First-principles data

LaSc6Y (P-6m2, #187), neutral scandium-site vacancy (V_Sc) (site 2 of 2), 24-atom cell, μ_i = μ_i(pure element) by PBEsol => defect formation enthalpy ΔH_f 1.49 eV
Ir8Ni(110) surface (I4/mmm, #139), 11.4 Å thick film by LDA (VWN) (remark: doubtful: it includes the strain energy of another functional's geometry) => surface energy per unit area 3.43 J m⁻²
MgCdZn2Se4 (Pmm2), Hg substituting for Mg, 1 in 4 by r2SCAN+SOC (remark: doubtful: it includes the strain energy of another functional's geometry) => energy of substitution 2.40 eV
AgCuHPS4 (P1, #1) by PBEsol => isotropic aggregate V_S 2.235 km/s, Debye temperature derived from elastic moduli 285.3 K